Calculated properties

Tris(cyclopentadienyl)lanthanum adsorbed on a full inhibitor layer of butanethiol (bound by BuSH + OH* → C4H9S* + H2O; 3.3 per nm²) on a-HfO₂ slab with 6.7 surface OH per nm² (supercell area of 1.19 nm²) was studied in ωB97M-V//r2SCAN+rVV10 (remark: not checked against measurements; includes a rearrangement of the surface; one patch of a glass that a learned potential made), where its molecular E_ads, negative for exothermic adsorption equals -1.48 eV.
Within transition-state theory on rev-vdW-DF2//r2SCAN+rVV10, the reaction CCTBA → Co2(CO)5(C6H10)* + CO (CCTBA = dicobalt hexacarbonyl tert-butylacetylene) at a full inhibitor layer of (dimethylamino)trimethylsilane (bound by SiMe3(NMe2) + H* → SiC3H9* + C2H7N; 0.7 per nm²) on methylated amorphous SiO₂ with 2.8 × 10¹⁴ Si-CH₃/cm² and 1.4 × 10¹⁴ OH/cm² (SiOCH model) (1.45 nm² supercell, gas pressure 10 Pa) (remark: not checked against measurements; one patch of a glass that a learned potential made; the slab may have a lower form; with estimated vibrations) is found to have an Arrhenius activation energy referenced to the adsorbed state at 250 °C of 2.32 eV, a log10 of the rate constant from the adsorbed state in s⁻¹ at 250 °C of -11.0 and a log10 of the reactive sticking coefficient at 250 °C of -24.8.
Within transition-state theory on r2SCAN+rVV10, the reaction [C2H6N]* + WCl5 → Cl* + [C2H6N]WCl4* at a full inhibitor layer of bis(dimethylamino)dimethylsilane (bound by SiMe2(NMe2)2 → SiC4H12N* + C2H6N*; 1.1 per nm²) on bare TiN(100) (1.78 nm² cell, gas at 10 Pa) (remark: not checked against measurements; from a constrained structure, not a true saddle; in the adsorbed product the ligand only bridges to the surface; its electronic state is in doubt; no saddle was found; other bonds change too; with estimated vibrations) is found to have a log10 of the site-normalised net rate (s⁻¹) at 250 °C, parallel reactions not considered of 4.1, a log10 of the site-normalised net rate (s⁻¹) at 400 °C, parallel reactions not considered of 4.0 and a log10 of the site-normalised net rate (s⁻¹) at 550 °C, parallel reactions not considered of 4.0.
The reaction Hf(MeCp)2Me2 → Hf(MeCp)Me2* + MeCp* (Hf(MeCp)2Me2 = dimethylbis(methylcyclopentadienyl)hafnium) at a full inhibitor layer of butanethiol (bound by BuSH → C4H9S* + ½ H2; 6.1 per nm²) on clean (110) surface of tungsten (1.48 nm² supercell, gas pressure 10 Pa) was studied in transition-state theory on r2SCAN+rVV10 (remark: not checked against measurements; a structure isn't fully relaxed; a surface atom is drawn up, over an unknown barrier; from a constrained structure, not a true saddle; its electronic state is in doubt; the final products' energy is unknown; the inhibitors move aside, over an unknown barrier; the top may be a constrained point on the way into the layer; with estimated vibrations), where its log10 of the site-normalised net rate (s⁻¹) at 150 °C, parallel reactions not considered equals -114.4, its log10 of the site-normalised net rate (s⁻¹) at 250 °C, parallel reactions not considered equals -93.2 and its log10 of the site-normalised net rate (s⁻¹) at 350 °C, parallel reactions not considered equals -78.7.
Dicarbonyl(cyclopentadienyl)cobalt adsorbed on a full inhibitor layer of aniline (bound by aniline → C6H6N* + ½ H2; 5.4 per nm²) on clean (111) surface of copper (supercell area of 1.48 nm²) was studied in r2SCAN+rVV10 (remark: not checked against measurements), where its molecular E_ads, negative for exothermic adsorption equals -0.42 eV.
Within r2SCAN+rVV10, the reaction C2H5S* + H2 → C2H6S + H* at a full inhibitor layer of diethyl sulfide (bound by Et2S → C2H5S* + C2H5*; 2.5 per nm²) on clean (0001) surface of ruthenium (supercell area of 1.57 nm²) (remark: the reference surface relaxed to a lower form) is found to have a H–S separation at the saddle point for the bond that forms of 1.46 angstrom, a H-H separation in the transition state, bond broken in the reaction of 1.26 angstrom, a smallest of the 3 scissile sulfur–ruthenium bond distances at the transition state of 2.30 angstrom, a longest sulfur–ruthenium distance in the transition state among the 3 such bonds broken in the reaction of 3.09 angstrom, a lower bound on the magnitude of the imaginary vibrational frequency at the transition state of 883 1/cm and a zero-point energy correction to the transition-state energy relative to the separated reactants of 0.05 eV.
Within HSE06-D3(BJ)//r2SCAN+rVV10, the reaction [C6H5O]* + HfCl4 → Cl* + [C6H5O]HfCl3 at a full inhibitor layer of phenol (bound by phenol → C6H5O* + H*; 1.7 per nm²) on amorphous Si₃N₄ with surface densities of 4.3 NH₂ and 4.3 NH per nm² (supercell area of 1.16 nm²) (remark: not checked against measurements; its edge-sharing tetrahedra may be unusually reactive; one patch of a glass that a learned potential made; the slab has a lower form) is found to have a saddle-point energy relative to the isolated reactants of -0.12 eV, a surface reaction barrier starting from the adsorbed state of 2.11 eV, a reaction energy before product desorption, relative to the separated reactants of -0.92 eV and a net reaction energy with reactants and products at infinite separation of 0.43 eV.